Simulation summary

| crystal | system | theory | remark | result |
|---|---|---|---|---|
| clean Ge(100)-p(2×2) with buckled dimers | Ge2H6 adsorbed, 1.28 nm² supercell | HSE06-D3(BJ)//r2SCAN+rVV10 | not checked against measurements | ΔE_ads for the molecularly adsorbed state (negative = stable) -0.80 eV |
| clean TiN(100) | reaction ZnEt2 → ZnEt* + Et* (ZnEt2 = diethylzinc), 1.16 nm² supercell | r2SCAN+rVV10 | not checked against measurements | energy change of reaction from isolated reactants to adsorbed products -0.53 eV |
| Ti at the coincidence interface of Ru(0001) with Al-terminated α-Al2O3(0001) | substituting for Ru 1.0 Å from the interface plane, one solute atom per 0.76 nm², matched at 3:1 surface cells, rotated by 30°, Al2O3 strained by -1.6% and -1.6% | DFT-r2SCAN | not checked against measurements; an idealized interface, with no sites tried inside the Al2O3; the cell's two interfaces act on each other across the thin layer | segregation energy relative to a substitutional site in bulk Ru (negative = favorable segregation) -0.63 eV |
| IrO₂/Ir(100) interface with fcc Ir and a thin melt-quenched IrO₂ layer | film areal density 43×10¹⁴ cm⁻², averaged over 2 structural models, A = 118 Å² | DFT-r2SCAN | a learned potential made the layer | average adsorbate–substrate Ir–Ir bond length 2.85 Å; mean length of the Ir–O bonds joining the added atoms to the substrate 2.02 Å |